DFT results

| Formula | Theory | Remark | Result |
|---|---|---|---|
| a-Si$_{0.9}$Al$_{0.1}$O$_{0.43}$N$_{1.01}$ on top of GaN | r²SCAN with hybrid band edges | a learned potential made the glass | valence band offset (barrier for holes from GaN into Si$_{0.9}$Al$_{0.1}$O$_{0.43}$N$_{1.01}$) -0.075 eV |
| a-Hf$_{0.6}$La$_{0.4}$O$_{1.31}$N$_{0.33}$ on top of GaN | DFT (r2SCAN) | a learned potential made the glass | dielectric film density 7.930 g/cm³; electronic dielectric constant of the gate insulator 4.691 |
| ZrPtGe(100) (Pnma)/SrWO$_4$(001) (I4$_1$/a) stack | r²SCAN+rVV10 | this method failed a lab check: work of separation | ideal work of separation (W$_{sep}$) 2.21 J/m2 |
| AlInAs$_2$(100) (P-4m2) [zincblende (110)] on top of CdSnP$_2$(110) (I-42d) | r²SCAN+rVV10 with HSE06 band edges | not checked against measurements | E$_v$(AlInAs$_2$) - E$_v$(CdSnP$_2$) 0.20 eV; E$_c$(AlInAs$_2$) - E$_c$(CdSnP$_2$) 0.40 eV |
| SnSe(010) (Cmcm)/YN(100) (Fm-3m) stack | r²SCAN+rVV10 | - | ideal work of separation (W$_{sep}$) 0.64 J/m2; shortest nearest-neighbour distance across the interface 2.21 Å; interfacial dipole 0.90 eV |
| TmTl(110) (Pm-3m)/CdS(110) (F-43m) stack | r²SCAN+rVV10 | - | shortest nearest-neighbour distance across the interface 2.55 Å; interfacial dipole -0.43 eV |
| crystalline V3YN4 on amorphous HfO2 with 7 O/nm² between them | DFT (r2SCAN) | a learned potential made the glass | metal work function after separation from the dielectric 3.552 eV |
| In$_3$Zr gate on a-Al$_2$O$_3$ | r²SCAN with HSE06 band edges | a learned potential made the glass; doubtful | hole barrier height 4.397 eV |